[transition-state theory on optB88-vdW//r2SCAN+rVV10 (no better than guessing on published processes)] disordered RuO2 layer on an Ru(0001) substrate, with 3.8 OH per nm² as a model of ruthenium's native oxide, versus an amorphous SiO2 surface with 4.1 OH per nm², initial uptake of dichlorobis(cyclopentadienyl)hafnium with no inhibitor, under 10 Pa of precursor (remark: r2SCAN+rVV10 missed its lab check on sticking probabilities; first steps on ideal surfaces, not a film's selectivity; one patch of a glass that a learned potential made; the limits are for a further step that takes 1 s or no time; the reference surface relaxed to a lower form; the slab has a lower form; this approach missed its lab check on selectivity; uptake on SiO2 may be too low): lower limit of log10 of the uptake rate on oxidised Ru over that on SiO2 (150 °C) = 0.0, upper limit of log10 of the uptake rate on oxidised Ru over that on SiO2 (150 °C) = 1.1